First-principles data

[WC] Cd2SeS (space group No. 115) (remark: doubtful: it includes the strain energy of another functional's geometry): energy of mixing from CdS and CdSe in the F-43m structure = 5.629 meV/atom